First-principles data

According to r2SCAN+rVV10, the reaction EtOH → OEt* + H* (by O-H scission, opening one of the surface's Si-O bonds; EtOH = ethanol) on a-SiO2 with an OH site density of 4.1 sites/nm² (1.45 nm² cell) (remark: one patch of a glass that a learned potential made; the slab has a lower form) has a H–O separation at the saddle point for the bond that forms of 1.19 Å, an O–Si separation at the saddle point for the bond that forms of 1.74 Å, a dTS(O–H) of the bond cleaved in the reaction of 1.21 Å, a dTS(O–Si) of the bond cleaved in the reaction of 1.91 Å and a lower bound on the imaginary frequency of the transition state of 976 cm⁻¹.